## orthorhombic Sr$_3$In$_2$P$_4$ (Pnnm, No. 58), phosphorus-site vacancy, site 4g at 0.24 0.57 0
r²SCAN+rVV10 with HSE06 band edges results
unpaired electrons (charge +1): 0.00
unpaired electrons (charge 0): 1
unpaired electrons (charge -1): 0.00

## β-HfMo2O8 (C2/c), Fe on Hf's site
r²SCAN with HSE06 band edges results
unpaired electrons (charge +2): 4
unpaired electrons (charge +1): 3
unpaired electrons (charge 0): 4
unpaired electrons (charge -1): 5
unpaired electrons (charge -2): 4

## orthorhombic Ca$_5$Sn$_2$As$_6$ (Pbam, No. 55), substitutional cobalt impurity at the tin site
r²SCAN+rVV10 with HSE06 band edges results
unpaired electrons (charge -2): 3

## orthorhombic Ba$_2$CaBi$_2$ (Cmc2$_1$, No. 36), substitutional carbon impurity at the bismuth site, site 4a at 0 0.18 0.74
r²SCAN+rVV10 with HSE06 band edges results
unpaired electrons (charge 0): 1
unpaired electrons (charge -1): 0.00

## pyrite-type GeN$_2$, germanium-site vacancy
r²SCAN with HSE06 band edges results
unpaired electrons (charge -1): 3
unpaired electrons (charge -2): 2
unpaired electrons (charge -3): 1
unpaired electrons (charge -4): 0.00

## orthorhombic bismuth metasilicate (Cmc2$_1$, No. 36), interstitial oxygen
r²SCAN with HSE06 band edges results
remark: further charges may be stable
unpaired electrons (charge +3): 1
unpaired electrons (charge +2): 0.00
unpaired electrons (charge 0): 0.00
unpaired electrons (charge -1): 1
unpaired electrons (charge -2): 0.00

## monoclinic Ga$_3$AlN$_4$ (Cm, No. 8), gallium-site vacancy, site 2a at 0.25 0 0.58
r²SCAN with HSE06 band edges results
unpaired electrons (charge +3): 0.00
unpaired electrons (charge +1): 0.00
unpaired electrons (charge 0): 3
unpaired electrons (charge -1): 2
unpaired electrons (charge -2): 1
unpaired electrons (charge -3): 0.00

## tetragonal Ca$_5$Bi$_3$F (I4/mcm, No. 140), substitutional oxygen impurity at the bismuth site, site 8h at 0.34 0.84 0
r²SCAN+rVV10 with HSE06 band edges results
unpaired electrons (charge +1): 0.00
unpaired electrons (charge 0): 1

## zinc-blende gallium(III) nitride, substitutional magnesium impurity at the gallium site
r²SCAN with HSE06 band edges results
remark: further charges may be stable
unpaired electrons (charge 0): 1
unpaired electrons (charge -1): 0.00

## emplectite (BiCuS$_2$), bismuth on the copper site
r²SCAN+rVV10 with HSE06 band edges results
remark: further charges may be stable
unpaired electrons (charge +2): 0.00
unpaired electrons (charge +1): 1
unpaired electrons (charge 0): 0.00

## BiCuW2O8 (P-1), Eu on Bi's site
r²SCAN with HSE06 band edges results
remark: further charges may be stable; Its formation energy is below zero at every Fermi level, so either the crystal takes up this defect in bulk, or a competing phase that would limit it isn't listed
unpaired electrons (charge 0): 6
unpaired electrons (charge -1): 7

## LuBiO3 (C2/c), Bi vacancy
r²SCAN with HSE06 band edges results
remark: further charges may be stable
unpaired electrons (charge +1): 2
unpaired electrons (charge -1): 0.00
unpaired electrons (charge -2): 1
unpaired electrons (charge -3): 0.00

## hexagonal Sr$_3$Co(CN)$_3$ (P6$_3$/m, No. 176), substitutional silicon impurity at the nitrogen site
r²SCAN with HSE06 band edges results
remark: further charges may be stable
unpaired electrons (charge 0): 1
unpaired electrons (charge -1): 0.00

## cadmium germanium phosphide chalcopyrite, interstitial phosphorus
r²SCAN with HSE06 band edges results
unpaired electrons (charge +1): 0.00
unpaired electrons (charge 0): 1
unpaired electrons (charge -1): 0.00

## zinc aluminate spinel, substitutional manganese impurity at the zinc site
r²SCAN with HSE06 band edges results
remark: Its formation energy is below zero at every Fermi level, so either the crystal takes up this defect in bulk, or a competing phase that would limit it isn't listed
unpaired electrons (charge +3): 2
unpaired electrons (charge +2): 3
unpaired electrons (charge +1): 4
unpaired electrons (charge 0): 5

## hexagonal Y2O2S (P-3m1), interstitial Y
r²SCAN with HSE06 band edges results
unpaired electrons (charge +3): 0.00
unpaired electrons (charge +2): 1
unpaired electrons (charge +1): 2
unpaired electrons (charge 0): 1
unpaired electrons (charge -1): 0.00

## α-silicon nitride, tantalum interstitial
r²SCAN with HSE06 band edges results
remark: further charges may be stable
unpaired electrons (charge +4): 1
unpaired electrons (charge +3): 2
unpaired electrons (charge +2): 1
unpaired electrons (charge +1): 0.00
unpaired electrons (charge -1): 0.00
unpaired electrons (charge -3): 0.00

## MgZnSe2 (P3m1), Mn on Mg's site
r²SCAN+rVV10 with HSE06 band edges results
remark: further charges may be stable
unpaired electrons (charge 0): 5

## tetragonal Ba$_4$SrO$_5$ (I4/m, No. 87), substitutional vanadium impurity at the strontium site
r²SCAN with HSE06 band edges results
remark: further charges may be stable
unpaired electrons (charge +3): 0.00
unpaired electrons (charge +2): 1
unpaired electrons (charge +1): 2

## α-quartz-type gallium orthoarsenate, interstitial arsenic
r²SCAN with HSE06 band edges results
remark: further charges may be stable
unpaired electrons (charge +3): 0.00
unpaired electrons (charge +2): 1
unpaired electrons (charge +1): 0.00

## SrIn2Se4 (Fddd), In vacancy, site 32h at 0.09 0.0 0.95
r²SCAN+rVV10 with HSE06 band edges results
remark: further charges may be stable
unpaired electrons (charge +1): 0.00
unpaired electrons (charge -1): 0.00
unpaired electrons (charge -2): 1
unpaired electrons (charge -3): 0.00

## trigonal Pb$_2$(BO$_3$)Br (P321, No. 150), interstitial oxygen
r²SCAN with HSE06 band edges results
remark: further charges may be stable
unpaired electrons (charge 0): 0.00
unpaired electrons (charge -1): 1
unpaired electrons (charge -2): 0.00

## hexagonal Ba$_3$Te$_2$O$_9$ (P6$_3$/mmc, No. 194), substitutional nitrogen impurity at the oxygen site, site 6h at 0.86 0.71 0.25
r²SCAN with HSE06 band edges results
unpaired electrons (charge +1): 0.00
unpaired electrons (charge 0): 1
unpaired electrons (charge -1): 0.00

## tetragonal BaLa$_2$PtO$_5$ (P4/mbm, No. 127), substitutional fluorine impurity at the oxygen site, site 2b at 0 0 0.5
r²SCAN with HSE06 band edges results
unpaired electrons (charge +1): 0.00
unpaired electrons (charge 0): 1
unpaired electrons (charge -1): 0.00

## hexagonal Rb$_2$Zn$_2$AsP (P$\bar{6}$m2, No. 187), substitutional oxygen impurity at the phosphorus site
r²SCAN+rVV10 with HSE06 band edges results
remark: further charges may be stable
unpaired electrons (charge +1): 0.00
unpaired electrons (charge 0): 1

## cubic Tl$_3$VSe$_4$ (I$\bar{4}$3m, No. 217), thallium-site vacancy
r²SCAN+rVV10 with HSE06 band edges results
remark: further charges may be stable
unpaired electrons (charge 0): 1
unpaired electrons (charge -1): 0.00

## La2SnS5 (Pbam), Sn on S's site, site 4g at 0.19 0.07 0
r²SCAN with HSE06 band edges results
remark: further charges may be stable
unpaired electrons (charge +4): 0.00
unpaired electrons (charge +3): 1
unpaired electrons (charge +2): 0.00
unpaired electrons (charge 0): 0.00

## Ba3Y2O6 (I4/mmm), F on O's site, site 8g at 0 0.5 0.08
r²SCAN with HSE06 band edges results
remark: further charges may be stable
unpaired electrons (charge +1): 0.00
unpaired electrons (charge 0): 1

## MgGeTeO6 (P-31c), Mg vacancy
r²SCAN with HSE06 band edges results
unpaired electrons (charge -1): 1
unpaired electrons (charge -2): 0.00

## Ba2InGaO5 (Imma), O vacancy, site 8g at 0.25 0.01 0.25
r²SCAN with HSE06 band edges results
remark: further charges may be stable
unpaired electrons (charge +2): 0.00
unpaired electrons (charge +1): 1
unpaired electrons (charge 0): 0.00

## hexagonal Sr$_3$SbBO$_3$ (P6$_3$/mmc, No. 194), strontium-site vacancy, site 2b at 0 0 0.25
r²SCAN with HSE06 band edges results
remark: further charges may be stable
unpaired electrons (charge -1): 1
unpaired electrons (charge -2): 0.00

## tetragonal Zr$_2$Pt$_2$GaBi (I$\bar{4}$2d, No. 122), substitutional oxygen impurity at the bismuth site
r²SCAN with HSE06 band edges results
unpaired electrons (charge 0): 1
unpaired electrons (charge -1): 0.00
unpaired electrons (charge -2): 1
unpaired electrons (charge -3): 0.00